Calculations on CuPt-ordered AlAs2Ga(11-20) surface (16.0 Å film) with DFT-LDA (remark: doubtful: it includes the strain energy of another functional's geometry) yield a surface energy of 0.86 J m-2.
With PBE+D3(BJ), we obtain for Al3AsPSb(11-20) surface in No. 156 (8.2 Å film) a surface energy of 0.81 J m-2.
As measured, Co (Fm-3m) has a mean surface energy of 2.282 J/m² (high temperature, near melting point). With DFT (PBEsol), we obtain for β-Co(001) surface (10.4 Å film) a surface energy of 2.94 J m-2.
Calculations on N3NbTiZr(010) surface in No. 44 (8.8 Å film) with DFT (PBEsol) yield a surface energy of 1.53 J m-2.
Calculations on orthorhombic PdSi(100) surface (8.3 Å film) with DFT (PBEsol) yield a surface energy of 1.81 J m-2.
Calculations on the (101) surface of RbFe2As2 in I4/mmm (10.7 Å film) with CHGNet 0.3.0 (machine-learned potential) yield a surface energy of 0.53 J m-2.
Calculations on the (110) surface of TiTaRu2 in P4/mmm (4.3 Å film) with DFT (PBEsol) yield a surface energy of 2.46 J m-2.
Calculations on cubic F6K2Si(110) surface in No. 225 (8.6 Å film) with DFT (PBEsol) yield a surface energy of 0.19 J m-2.
With DFT (PBEsol), we obtain for the (100) surface of DyMn2Si2 in I4/mmm (3.9 Å film) a surface energy of 2.21 J m-2.
Calculations on Al6HfNb(010) surface in No. 12 (9.7 Å film) with r2SCAN meta-GGA (remark: doubtful: it includes the strain energy of another functional's geometry) yield a surface energy of 2.05 J m-2.
With r2SCAN meta-GGA, we obtain for orthorhombic B2Ru(100) surface (7.1 Å film) a surface energy of 2.71 J m-2.
With CHGNet 0.3.0 (machine-learned potential), we obtain for AlInN6Sc4(010) surface in No. 12 (9.4 Å film) a surface energy of 1.25 J m-2.
Calculations on the (010) surface plane of cerussite (CO3Pb) (7.7 Å film) with DFT (PBEsol) yield a surface energy of 0.39 J m-2.
Experiment gives Be (hcp, P63/mmc) a mean surface energy of 1 J/m². Calculations on the (11-20) surface of Be in P63/mmc (3.4 Å film) with DFT (PBEsol) (remark: doubtful: it includes the strain energy of another functional's geometry) yield a surface energy of 2.31 J m-2.
With DFT (PBEsol), we obtain for tetragonal BW(110) surface (6.6 Å film) a surface energy of 2.68 J m-2.
Calculations on the (100) surface of Ga3N2As in Imm2 (3.4 Å film) with DFT-LDA (remark: doubtful: it includes the strain energy of another functional's geometry) yield a surface energy of 0.80 J m-2.
Calculations on L12 In3Sc(111) surface in No. 221 (10.3 Å film) with MACE-MPA-0 (machine-learned potential) yield a surface energy of 0.61 J m-2.
Calculations on zinc-blende GaSb(110) surface (6.5 Å film) with PET-MAD-S 1.6 (machine-learned potential) yield a surface energy of 0.58 J m-2.
With DFT (PBEsol), we obtain for L10 NiZn(110) surface (9.4 Å film) a surface energy of 1.92 J m-2.
Calculations on CsCl-type CuY(110) surface (9.7 Å film) with DFT (PBE) yield a surface energy of 1.06 J m-2.
With SevenNet-l3i5 (machine-learned potential), we obtain for F6K2Rh(10-10) surface in No. 164 (14.8 Å film) a surface energy of 0.20 J m-2.
With DFT (PBEsol), we obtain for ilmenite CdO3Ti(10-11) surface (4.3 Å film) a surface energy of 1.01 J m-2.
Calculations on C11b Si2W(110) surface (13.7 Å film) with DFT (PBE) yield a surface energy of 2.28 J m-2.
With DFT (PBEsol), we obtain for NiSi2(110) surface in No. 225 (7.6 Å film) a surface energy of 1.33 J m-2.
With PET-OMAD-S (machine-learned potential), we obtain for As3Ga2In(100) surface in No. 119 (4.2 Å film) a surface energy of 0.51 J m-2.
Calculations on IrPdSi2(100) surface in No. 31 (3.5 Å film) with r2SCAN meta-GGA (remark: doubtful: it includes the strain energy of another functional's geometry) yield a surface energy of 1.52 J m-2.
With DFT (PBE), we obtain for Si6Ta2W(001) surface in No. 21 (13.0 Å film) (remark: doubtful: it includes the strain energy of another functional's geometry) a surface energy of 2.25 J m-2.
As measured, Au (Fm-3m) has a mean surface energy of 1.35 J/m² (solid-vapor interface). Calculations on the (0001) surface of 4H-Au in P63/mmc (16.7 Å film) with DFT (PBE) yield a surface energy of 0.70 J m-2.
Calculations on HfO2(100) surface in No. 137 (9.0 Å film) with r²SCAN+D3(BJ)-ATM yield a surface energy of 1.88 J m-2.
Calculations on CsGa2RbS4(100) surface in No. 5 (17.7 Å film) with DFT (PBE) yield a surface energy of 0.16 J m-2.
Calculations on HfSi4Ti(010) surface in No. 38 (7.2 Å film) with DFT (PBEsol) (remark: doubtful: it includes the strain energy of another functional's geometry) yield a surface energy of 2.18 J m-2.
Calculations on Ge2Si4W3(010) surface in No. 12 (4.6 Å film) with PW91 (remark: doubtful: it includes the strain energy of another functional's geometry) yield a surface energy of 1.95 J m-2.